Simulation summary

| formula | space group | case | theory | remark | result |
|---|---|---|---|---|---|
| diamond (carbon) | - | complex formed by a substitutional S impurity and a substitutional S impurity, charge -1, spin 1/2, about Cs symmetry, nucleus: C with 3 C at 1.50 to 1.52 Å and 1 S at 1.78 Å, 1.78 Å from the atom with the most spin, mean of 2 alike | DD-PBE0 on HSE06 geometries | - | A_iso(¹³C) 20.2 MHz; b(¹³C) (where A∥ = a + 2b) 3.56 MHz; local spin population from Voronoi analysis 0.037 electrons |
| bare Cu2O(111) | - | ordered monolayer of the carboxylic acid C12H25NO2 (R-COOH → RCOO* + H*, R = 11-aminoundecyl, H* on a surface anion), 3.23 molecules per nm², 1 per cell | optB88-vdW on rev-vdW-DF2 geometries | not checked against measurements; a non-stoichiometric surface may be more stable; protons moved, so the layer isn't quite the equation's product; includes a rearrangement of the surface | reaction energy per molecule relative to the uncoated surface and gas-phase molecules (negative = favorable) -2.86 eV |
| amorphous In-Ga-Zn oxide (In:Ga:Zn = 1:3:6) | - | O atom (bonded to 1 Ga and 3 Zn; 3.81 Å from the defect) at an O vacancy with one H 3.6 Å away (charge -1; as H on metal; the missing O was bonded to 4 Zn; the metals nearest to the vacant site are Zn at 1.6 Å, In at 1.6 Å, Zn at 1.9 Å, Zn at 3.3 Å and Zn at 3.5 Å) | r²SCAN | such values missed their lab check; a learned potential made the glass; metals trap two of the electrons, and in HSE06 such forms are almost never as stable as charge +1 | ¹⁷O quadrupolar coupling constant C_Q 3.13 MHz; EFG asymmetry parameter η 0.48 |
| HF-induced splitting of ScF2(H2O)-OSc(OH)2(H2O) (Sc2O3 model cluster) at its Sc–O bond with H3O⁺ as co-reactant under aqueous conditions | - | 3 extra explicit H2O, [preassociated etchant] = 1 M, via initial coordination of the entering group to the metal | LC-ωPBE-D3(BJ)/SMD//B3LYP-D4 | this method missed its lab check; includes the metal's uptake of water; the metal may hold too few waters; forms with a further bridge, which can be much lower, were left out | ΔG(separated reactants → reactant complex) at 25 °C -156.0 kJ mol⁻¹ |
| gaseous ZrCpBr | - | name: bromo(cyclopentadienyl)zirconium | binary-encounter-Bethe (BEB) theory on G0W0 levels//ωB97X-D3(BJ) | not checked against measurements | peak electron-impact TICS 22.2 Å²; energy of the electron-impact ionisation cross-section maximum 64 eV |
| amorphous SiO2 with 4.1 OH per nm² | - | band of the bend of OH bonded to Si (the 2nd highest in wavenumber of 3 such; one mode per cell) at the reacting site before the step O-H* + SiMe3(NC4H8) → O-SiMe2(NC4H8)* + CH4, 1.5 nm² cell | rev-vdW-DF2 | not checked against measurements; one small patch, and a learned potential made the glass | per-cell infrared absorption intensity for light polarized normal to the surface 0.0 km/mol |
| short-circuited Rh(111)/Hf0.5Zr0.5O2(111)/Rh(111) capacitor with the film in the ferroelectric Pca2_1 phase | - | 6 cation planes thick, ordered alloy, fcc Rh strained to fit the film, abrupt single-domain model, polarization counted from cubic fluorite, with 1 O added for each outermost cation at its top interface, at the top electrode | PBEsol with a finer k-mesh on r2SCAN+rVV10 geometries | the same calculation in r2SCAN+rVV10 missed its lab check; includes any change in the interface's bonding | switching-induced shift of the electron injection barrier (P away from minus toward the electrode) -0.17 eV |
| monoclinic HfO2 | P21/c | C on O's site next to W on Hf's site, charge -2, spin 1, on the O site with 4 Hf at a mean 2.20 Å, about C1 symmetry, nucleus: Hf with 6 O at 2.08 to 2.27 Å and 1 C at 2.16 Å, 3.26 Å from the atom with the most spin | DD-PBE0 on HSE06 geometries | - | local spin population from Voronoi analysis 0.024 electrons |
| ordered Hf0.5Zr0.5O2 | Pc, monoclinic | complex formed by H in an interstitial position and Al at the Zr position, polar orthorhombic phase, Hf and Zr in alternate (001) planes, charge +1, spin 1/2, about C1 symmetry, nucleus: Al with 5 O at 1.85 to 1.97 Å and 1 H at 2.13 Å, part of the defect, 2.52 Å from the atom with the most spin | r2SCAN on HSE06 geometries | a lower, rearranged state exists | aluminum-27 nuclear quadrupole coupling eQV_zz/h 5.13 MHz; local spin population from Voronoi analysis -0.001 electrons |
| amorphous In-Ga-Zn oxide (In:Ga:Zn = 1:1:2) | - | O atom (neighbours Ga at 1.88 Å (which has 5 O), In at 2.04 Å (5 O), In at 2.18 Å (4 O); 3.87 Å from the defect) at an O vacancy with one H 3.1 Å away (charge -1; as H on metal; the missing O was bonded to 1 In, 1 Ga and 2 Zn; the metals nearest to the vacant site are In at 1.7 Å, In at 2.1 Å, Zn at 2.2 Å, Ga at 2.7 Å and Zn at 3.2 Å) | r²SCAN | not checked against measurements; a learned potential made the glass; metals trap two of the electrons, and in HSE06 such forms are almost never as stable as charge +1; includes a lasting rearrangement of the glass; without the cell's charged background, about 0.2 eV higher per unit of positive charge; with the core hole its sign may differ | initial-state contribution to the O 1s binding energy shift from the average over O atoms in the defect-free film -0.40 eV; initial-state chemical shift of the O 1s XPS binding energy from the same atom's defect-free value -0.94 eV |
| ZnInGaO4 | R3m | Mn on Ga's site, ordered model, neutral, 4 unpaired electrons, 1e20 defects/cm³, 300 K, relaxation-time approximation | PBEsol (partly with r2SCAN force constants) + T-matrix and Boltzmann transport | the same calculation in r2SCAN missed its lab check; leaves out scattering by the defect's spin or reorientation; the real, disordered material conducts heat much less well | phonon frequency at 50% thermal conductivity accumulation 1.7 THz; phonon MFP Λ at κ_cum/κ_L = 50% 160 nm |
| solute Mn at the Σ11 (332) [1-10] symmetric tilt boundary of a bcc Mo bicrystal | - | substituted for Mo, areal solute concentration 1.07 atoms/nm² | r²SCAN | - | smallest distance between an manganese atom and any molybdenum atom 2.50 Å; Bader charge of the Mn solute -0.04 e; segregation-induced normal expansion of the grain boundary, relative to the undecorated boundary -0.04 Å |